DFT results

Q: What does HSE06@PBE give for the cubic CsKO (110) surface (F-43m) (9.3 Å thick film)?
A: The electron affinity is 1.03 eV.

Task: estimate the r2SCAN+D3(BJ) result for a free-standing 2D crystal of monoclinic ordered Mg0.5Zn0.5H2O2 (P2/m) (1-layer slab).
Answer: electron affinity 0.94 eV

Experiment gives AlSb (F-43m) an electron affinity of 3.64 eV.
Q: What does RPBE give for the wurtzite AlSb (11-20) surface (6.5 Å thick film)?
A: The electron affinity is 4.40 eV.

In the lab, PbSe (Fm-3m) shows an electron affinity of 4.2 eV.
Q: What does LDA give for a free-standing 2D crystal of orthorhombic PbSe (Cmcm) (3-layer-thick film)?
A: The electron affinity is 3.79 eV.

Task: estimate the rev-vdW-DF2 result for a (010) film of PbGeO4 (about 10 Å thick ({110} on the underlying tetragonal axes)).
Answer: electron affinity 7.26 eV

Q: What does revTPSS give for the tetragonal YSc2InN4 (100) surface (I-4m2) (6.9 Å thick film)?
A: The electron affinity is 2.66 eV.

Q: What does r2SCAN give for the rhombohedral PbCdTe2 (10-10) surface (R-3m) (5.2 Å thick film)?
A: The electron affinity is 3.92 eV.

Q: What does PBEsol give for the rhombohedral InGaS3 (11-20) surface (R3c) (9.5 Å thick film)?
A: The electron affinity is 5.38 eV.

Task: estimate the PBE result for the trigonal InGaBAs3 (11-20) surface (P3m1) (3.9 Å thick film).
Answer: electron affinity 3.77 eV

Measurements on BaO (Fm-3m) find an electron affinity of 1 eV (single crystal, approximate value, optical).
Q: What does rev-vdW-DF2 give for the rock-salt BaO (001) surface (Fm-3m) (16.8 Å thick film)?
A: The electron affinity is 1.46 eV.

Experiment gives PbS (Fm-3m) an electron affinity of 4.6 eV (300 K).
Task: estimate the PBEsol result for the (110) face of galena (PbS) (8.3 Å thick film).
Answer: electron affinity 3.37 eV

Q: What does PBEsol give for the rhombohedral ordered In0.4Ga0.2Al0.4As (11-20) surface (R3m) (4.1 Å thick film)?
A: The electron affinity is 3.74 eV.

Task: estimate the PBE result for a free-standing 2D crystal of Si3H.
Answer: electron affinity 3.71 eV

Task: estimate the r2SCAN+D3(BJ) result for the (100) surface of InGaS2 (Pmn21) (7.5 Å film).
Answer: electron affinity 4.40 eV

Q: What does LAK give for the tetragonal ScTaO4 (100) surface (I-4m2) (3.9 Å thick film)?
A: The electron affinity is 2.84 eV.

Task: estimate the LDA result for the chalcopyrite AgAlTe2 (110) surface (13.2 Å thick film).
Answer: electron affinity 4.12 eV

Task: estimate the PBE+D3(BJ) result for the rhombohedral CaGeSi (11-20) surface (R3m) (9.8 Å thick film).
Answer: electron affinity 3.13 eV

Q: What does LDA give for the cubic PbF2 (111) surface (Fm-3m) (10.2 Å thick film)?
A: The electron affinity is 2.82 eV.

Q: What does PBE0@PBE give for the rhombohedral ordered Rb0.5K0.5Cl (11-20) surface (R-3m) (6.8 Å thick film)?
A: The electron affinity is 0.93 eV.

In the lab, KCl (Fm-3m) shows an electron affinity of 0.4 eV.
Q: What does LDA give for the (110) face of sylvite (KCl) (8.8 Å thick film)?
A: The electron affinity is 1.09 eV.

Q: What does PBE give for the rhombohedral InScNP (11-20) surface (R3m) (7.5 Å thick film)?
A: The electron affinity is 3.62 eV.

Q: What does PBE give for a sheet of In2SeS (R3m) (2 layers) (remark: doubtful)?
A: The electron affinity is 4.88 eV.

Task: estimate the PBE result for the zinc-blende Si0.5Ge0.5 (110) surface (F-43m) (slab thickness 9.9 Å, H-passivated).
Answer: electron affinity 3.44 eV

Q: What does r2SCAN+D4 give for the trigonal ordered Ga0.5Al0.5As (11-20) surface (P3m1) (16.0 Å thick film)?
A: The electron affinity is 3.89 eV.